{"compound": "otherwise H-terminated Si(001)-(2×1) with rebonded SB steps", "system": "reaction GeH4(g) → GeH3* + H* (dissociative adsorption) at two neighbouring rebonded atoms at a step's foot (bare Si and bare Si), 4.73 nm² supercell", "method": "rev-vdW-DF2//r2SCAN+rVV10", "remark": "not checked against measurements; other bonds change too; the product isn't quite the equation's", "energy of the product relative to the separated reactants [eV]": -1.38}
{"compound": "N atom transfer from adsorbed CCN to the Si-terminated (112) surface of tetragonal MoSi₂, leaving C2*", "method": "harmonic transition-state theory on RPBE//rev-vdW-DF2", "remark": "a much lower path may exist", "log10 of the forward rate coefficient in s⁻¹ at 200 °C": -9.0, "log10 of the forward rate coefficient in s⁻¹ at 300 °C": -5.2, "log10 of the forward rate coefficient in s⁻¹ at 400 °C": -2.6}
{"compound": "3C-SiC", "space_group": "F4̄3m", "system": "selenium atom occupying a carbon lattice site, charge +2, defect conc. 1E20 cm-3, w/o free-carrier scattering", "method": "PBEsol (partly with r2SCAN force constants) + T-matrix and Boltzmann transport", "remark": "the same calculation in r2SCAN missed its lab check on dopants that give free carriers; the defect's scattering is probably a little low", "mean phonon-defect scattering rate τ⁻¹ at 2 THz from the force-constant perturbation VK alone [ns⁻¹]": 0.085, "mean phonon-defect scattering rate τ⁻¹ at 3 THz from the force-constant perturbation VK alone [ns⁻¹]": 0.50, "mean phonon-defect scattering rate τ⁻¹ at 4 THz from the force-constant perturbation VK alone [ns⁻¹]": 1.9, "mean phonon-defect scattering rate τ⁻¹ at 6 THz from the force-constant perturbation VK alone [ns⁻¹]": 19, "mean phonon-defect scattering rate τ⁻¹ at 8 THz from the force-constant perturbation VK alone [ns⁻¹]": 130, "mean phonon-defect scattering rate τ⁻¹ at 12 THz from the force-constant perturbation VK alone [ns⁻¹]": 60}
{"compound": "low-density a-InGaZnO₄ (ρ = 4.75 g/cm³)", "system": "In atom (with a share of the trapped electrons; neighbours O at 2.11, 2.12 and 2.21 Å; nearest metal Zn at 2.64 Å; 1.87 Å from the defect) at an O vacancy (charge 0; the missing O was bonded to 2 In and 1 Zn; nearest metals Zn at 1.6 Å, In at 1.9 Å, In at 2.5 Å, Ga at 3.0 Å and Ga at 3.5 Å)", "method": "HSE06 ΔSCF on r2SCAN geometries", "remark": "not checked against measurements; a learned potential made the glass", "indium 3d core-level binding energy minus its mean value in the film without defects [eV]": -0.18}
{"compound": "loss of one H atom from adsorbed CH₂NH to the Al/Ni-terminated NiAl(110) surface, leaving CH₂N* and H*", "method": "rev-vdW-DF2", "remark": "not checked against measurements", "surface reaction energy ΔE, each adsorbate in its own cell [eV]": -0.32}
{"compound": "clean copper (111) surface", "system": "reaction RuO4 → RuO3* + O* at a full inhibitor layer of pivalic acid (bound by tBuCOOH → C5H9O2* + ½ H2; 3.4 per nm²), 1.48 nm² slab cell, gas phase at 10 Pa", "method": "transition-state theory on rev-vdW-DF2//r2SCAN+rVV10", "remark": "not checked against measurements; from a constrained structure, not a true saddle; the inhibitors move aside, over an unknown barrier; the product can fall back, so it assumes a further step that takes 1 s; with estimated vibrations", "log10(r_net / s⁻¹) per site at 150 °C, competing reactions neglected": -6.2, "log10(r_net / s⁻¹) per site at 250 °C, competing reactions neglected": -4.9, "log10(r_net / s⁻¹) per site at 350 °C, competing reactions neglected": -4.0}
{"compound": "Ti on Mo's site beside O on S's site in free-standing monolayer 2H-MoS2", "method": "hybrid DFT (HSE06)", "remark": "a lower bound, as the guest's own compounds aren't counted; not checked against measurements", "E_f(q = 0) (Mo-rich, Ti from hcp Ti, O from O₂ gas) [eV]": -2.92, "E_f(q = 0) (S-rich, Ti from hcp Ti, O from O₂ gas) [eV]": -4.38}
{"compound": "free-standing ZrO₂ slab (parent phase: non-polar orthorhombic Pbcn, orientation: (101), cation layers: 7)", "system": "indexed with a = 5.0 Å, b = 5.6 Å, c = 5.2 Å, no adsorbates", "method": "r2SCAN+rVV10", "remark": "not checked against measurements; the Pbcn crystal isn't quite a minimum", "mean bond length of oxygen with 2 cation neighbours on the face of higher vacuum level E_vac [Å]": 2.02, "mean Bader charge on O atoms coordinated to 2 cations on the higher-vacuum-level face [e]": -1.26, "mean bond length of oxygen with 3 cation neighbours on the face of higher vacuum level E_vac [Å]": 2.14, "mean Bader charge on O atoms coordinated to 3 cations on the higher-vacuum-level face [e]": -1.32}
{"compound": "amorphous In-Ga-Zn oxide (In:Ga:Zn = 1:2:1)", "system": "Zn atom (bonded to 4 O at 1.95 to 2.01 Å), defect-free, quenched sample 4", "method": "LAK on r2SCAN geometries", "remark": "such values missed their lab check; a learned potential made the glass", "C_Q(⁶⁷Zn) [MHz]": -17.1}
{"compound": "clean (100) surface of tungsten", "system": "one impact of a neutral 25 eV He atom, incident along the normal, on a line that passes 0.19 Å from W 1.5 Å below the top and 0.21 Å from W 4.7 Å below the top, slab at 0 K, depths below the host's highest atom, negative above it", "method": "r2SCAN molecular dynamics", "remark": "one trajectory, not a mean", "kinetic energy carried by the projectile 0.4 fs into the trajectory [eV]": 24.89, "kinetic energy carried by the projectile 2.3 fs into the trajectory [eV]": 24.64, "kinetic energy carried by the projectile 4.1 fs into the trajectory [eV]": 24.03, "kinetic energy carried by the projectile 6.1 fs into the trajectory [eV]": 22.76, "kinetic energy carried by the projectile 8.1 fs into the trajectory [eV]": 20.90, "kinetic energy carried by the projectile 10.3 fs into the trajectory [eV]": 9.60}
{"compound": "amorphous HfO₂ with 6.7×10¹⁴ OH/cm²", "system": "tetrakis(dimethylamido)hafnium adsorbed on a full inhibitor layer of methoxytrimethylsilane (bound by SiMe3(OMe) + H* → SiC3H9* + CH4O; 2.5 per nm²), surface cell area 1.19 nm²", "method": "r2SCAN+rVV10", "remark": "not checked against measurements; one patch of a glass that a learned potential made", "E_ads of the molecule (negative = bound) [eV]": -0.89}
{"compound": "0°-aligned WSe₂ bilayer undergoing interlayer slip from AbA-BcB to AbA-CaC stacking", "system": "out-of-plane pressure of 1 GPa, stacking labeled bottom to top, anions in uppercase", "method": "rev-vdW-DF2", "remark": "not checked against measurements; sensitive to the choice of valence shells", "potential energy barrier for sliding one layer over the other [meV per unit cell]": 23.07, "areal sliding energy barrier [meV/Å²]": 2.448, "peak interlayer shear stress τ_max [MPa]": 648}
{"compound": "AlN", "space_group": "P63mc", "system": "ordered alloy with Ga on 1 of 6 Al sites, wurtzite structure, neutral Al5GaN6 cell of symmetry P31m, in shear on (10-10) along [-12-10], other stresses relaxed", "method": "HSE06 on r2SCAN geometries", "remark": "not checked against measurements; earlier instabilities weren't tested", "theoretical shear strength estimated at the r2SCAN peak-stress strain [GPa]": 19.8}
{"compound": "zinc-blende SiGe", "space_group": "F-43m", "system": "vacancy of Ge next to interstitial F, an ordered alloy, net spin 2 μB at charge -1 and 1 μB at charge -2", "method": "DD-r2SCAN", "remark": "the spin is unsure", "mass-weighted structural difference ΔQ = (Σ mi ΔR_i²)^½ between charge states -1 and -2 [amu^½ Å]": 3.35, "largest single-atom relaxation between charge states -1 and -2 [Å]": 0.37}
{"compound": "amorphous ZrF4", "system": "reaction ZrCl* + F* + SiCl4(g) → ZrCl2* + SiFCl3(g) at a top Zr atom (originally bonded to 6 F), 1.39 nm² cell", "method": "ωB97M-V//r2SCAN+rVV10", "remark": "not checked against measurements; a state may be metastable; one site of one small amorphous model", "ΔE_rxn for the ligand-uptake step [eV]": 0.10}
{"compound": "phosphosilicate glass (PSG) with P:Si = 1:8 (Si₃₂P₄O₇₄ model)", "system": "reaction P=O + HF → P(F)-OH of one molecule with one P=O bond, at one 1.46 Å bond picked as typical, with the attacked P bonded to 4 O, and the double bond's O to 1 P", "method": "r2SCAN+rVV10", "remark": "the glass is a bond-switching model", "ZPE correction to the energy of the unreacted molecule next to the bond (relative to the free gas and bare glass) [eV]": 0.07, "ZPE correction to the TS energy (relative to the gas-phase molecule and the empty glass) [eV]": 0.05, "ZPVE contribution to the reaction energy ΔEr (w.r.t. the gas-phase reactant and guest-free glass) [eV]": 0.13}